## Si–Ge oxidation reaction between HO2⁻ and the Si(OH)3–Ge(SiH3)3 molecular cluster model of SiGe in aqueous solution, 3 additional explicit water molecules, 1 M etchant, stepwise oxidation
ωB97M-V/C-PCM//B3LYP-D4 results
remark: this method missed its lab check; the change with temperature is unreliable; another path, with a much lower barrier, may be taken instead; ωB97M-V's barriers for Ge and SiGe are far above those from measured etch rates
decadic logarithm of the Eyring–Polanyi rate per bond in s⁻¹ at 80 °C with etchant at 1 mol dm⁻³: 5.0